## La$_6$GeTe$_3$S$_2$ in C2/m, phosphorus at the tellurium position (site 2 of 2), 1 in 9
LDA results
density of states within about 0.4 eV of the Fermi level: 0.419 states/eV per atom

## Hf$_2$Ti$_4$NbN$_7$ in I4mm, zirconium at the titanium position (site 4 of 4), 12.5% Zr
r²SCAN results
density of states within about 0.4 eV of the Fermi level: 0.388 states/eV per atom

## HfZr$_4$NbN$_6$ in P3m1, sulfur at the nitrogen position (site 5 of 6), 1 in 18
r²SCAN results
density of states within about 0.4 eV of the Fermi level: 0.341 states/eV per atom

## Ba2Ag4InSn3 in P-4m2
PBEsol results
density of states within about 0.4 eV of the Fermi level: 0.498 states/eV per atom

## LaMn4Al8 in C2/m, Zn substituting for Al (10-fold site), 1 in 16
BEEF-vdW results
remark: not the ground state
density of states within about 0.4 eV of the Fermi level: 0.678 states/eV per atom
spin polarisation near the Fermi level: -32.08 %
net spin moment of the cell: 19.92 μB
largest spin moment on one atom: 2.603 μB

## SrNiCuSi in P-6m2
r2SCAN+rVV10 results
density of states within about 0.4 eV of the Fermi level: 0.461 states/eV per atom

## Hf$_4$Cr$_2$CN$_5$ in P-3m1, neutral hafnium vacancy (next to 3 C and 3 N), 48-atom cell
PBEsol results
density of states within about 0.4 eV of the Fermi level: 0.292 states/eV per atom
spin polarisation near the Fermi level: 5.77 %
net spin moment of the cell: 18.91 μB
largest spin moment on one atom: 2.283 μB

## La$_3$Ru in Pnma
PBEsol results
density of states within about 0.4 eV of the Fermi level: 1.139 states/eV per atom

## TaVSi in P-62m, neutral vanadium antisite on the tantalum site, 27-atom cell
WC results
density of states within about 0.4 eV of the Fermi level: 0.758 states/eV per atom
spin polarisation near the Fermi level: -16.89 %
net spin moment of the cell: 8.57 μB
largest spin moment on one atom: 0.975 μB

## Si$_5$C$_3$ in P3m1
SCAN results
density of states within about 0.4 eV of the Fermi level: 0.192 states/eV per atom

## Fe$_5$Co$_3$B$_4$ in Cm, manganese at the iron position (site 4 of 5), 1 in 15
PBEsol results
density of states within about 0.4 eV of the Fermi level: 0.850 states/eV per atom
spin polarisation near the Fermi level: -20.09 %
net spin moment of the cell: 32.98 μB
largest spin moment on one atom: 2.037 μB

## La2Ir4CoAs3 in P-4m2, neutral Ir vacancy (site 1 of 3), 30-atom cell
PBEsol results
density of states within about 0.4 eV of the Fermi level: 0.633 states/eV per atom
spin polarisation near the Fermi level: -21.75 %
net spin moment of the cell: 5.664 μB
largest spin moment on one atom: 1.649 μB

## ZrI$_2$Cl in Ama2, tantalum at the zirconium position, 1 in 8
optB86b-vdW results
remark: doubtful
density of states within about 0.4 eV of the Fermi level: 0.586 states/eV per atom

## Zr4NbAu3 in P4/mmm
r2SCAN+SOC results
density of states within about 0.4 eV of the Fermi level: 1.041 states/eV per atom

## hexagonal hafnium diboride, molybdenum at the hafnium position, 1 in 8
LDA+SOC results
density of states within about 0.4 eV of the Fermi level: 0.162 states/eV per atom

## Y$_2$CrFe in R3m, manganese at the chromium position, 1 in 7
HSEsol results
density of states within about 0.4 eV of the Fermi level: 0.686 states/eV per atom

## Ba$_3$Ni$_2$RuIr$_3$As$_6$ in F222
SOGGA results
density of states within about 0.4 eV of the Fermi level: 0.685 states/eV per atom

## NbWS$_3$Se in Pm, neutral tungsten vacancy, 36-atom cell
GFN1-xTB (tight binding) results
density of states within about 0.4 eV of the Fermi level: 0.474 states/eV per atom

## HfCu2 in I4/mmm, Nb substituting for Hf, 1 in 9
SG4 results
density of states within about 0.4 eV of the Fermi level: 0.469 states/eV per atom

## Mg$_2$Au$_3$Hg$_4$ in C2/m
PBEsol results
density of states within about 0.4 eV of the Fermi level: 0.272 states/eV per atom

## Pd$_2$InO$_4$ in I4$_1$/a, neutral indium vacancy, 28-atom cell
mBEEF results
density of states within about 0.4 eV of the Fermi level: 0.569 states/eV per atom

## MnAlSi in P4/nmm, lead at the aluminum position, 1 in 8
TM results
density of states within about 0.4 eV of the Fermi level: 0.458 states/eV per atom
spin polarisation near the Fermi level: -25.14 %
net spin moment of the cell: 14.54 μB
largest spin moment on one atom: 1.971 μB

## W2Ir3Co3 in P-6m2
PBEsol results
density of states within about 0.4 eV of the Fermi level: 0.733 states/eV per atom
spin polarisation near the Fermi level: 3.23 %
shear modulus (Hill average): 178.5 GPa
Young's modulus (Hill average): 455.2 GPa
elastic constant C11: 600.1 GPa
elastic constant C12: 215.2 GPa

## InCr$_4$NiSe$_8$ in I-4m2
WC results
remark: doubtful
density of states within about 0.4 eV of the Fermi level: 0.400 states/eV per atom
spin polarisation near the Fermi level: 75.89 %
largest spin moment on one atom: 2.922 μB

## NbAgIn in Cmcm
HSE06 results
density of states within about 0.4 eV of the Fermi level: 0.579 states/eV per atom

## NbPtS$_3$Se in Pm
LDA results
density of states within about 0.4 eV of the Fermi level: 0.452 states/eV per atom

## V$_3$P in I-4, neutral hydrogen in an interstitial position, 32-atom cell
r2SCAN-L results
density of states within about 0.4 eV of the Fermi level: 0.818 states/eV per atom

## YCuSi in P6$_3$/mmc, zinc at the silicon position, 1 in 8
HSE06 results
density of states within about 0.4 eV of the Fermi level: 0.323 states/eV per atom

## Ti$_5$Ge$_3$ in P6$_3$/mcm
rev-vdW-DF2 results
density of states within about 0.4 eV of the Fermi level: 0.745 states/eV per atom

## La$_2$Ga$_2$Sn in P4/mbm, silicon at the gallium position, 1 in 12
HSE03 results
density of states within about 0.4 eV of the Fermi level: 0.453 states/eV per atom

## Sc$_4$PSe$_2$S in P2/m, neutral sulfur self-interstitial, 32-atom cell
PBEsol results
density of states within about 0.4 eV of the Fermi level: 0.408 states/eV per atom

## ordered Sn$_{0.5}$Ge$_{0.5}$In$_2$Se$_4$ in R3m
HISS results
density of states within about 0.4 eV of the Fermi level: 0.155 states/eV per atom